Compound, System, Functional, Remark, ΔVL on adsorption with respect to the adsorbate-free substrate [eV]
"HfO2 (amorphous, 6.7 surface F per nm²)", "intact adsorbed MoF6, coverage = 0.84/nm2", r2SCAN on r2SCAN+rVV10 geometries, "one small patch, and a learned potential made the glass; the surface is metastable, as it has a lower form; a bond of the surface opens", 0.85